py-sc-fermi, on r2SCAN's energies with HSE06's band edges gives HgZnBe2Te4 (space group I-4) (put: acceptor, on: cation, density: saturated, kelvin: 300, level: hse06-edges) a log₁₀ of the hole density p (cm⁻³) at room temperature of 17.3, a common logarithm of the number of dissolved acceptor impurity atoms per cubic centimetre of 19.7 and an electron chemical potential at room temperature measured from the top of the valence band of 0.13 eV.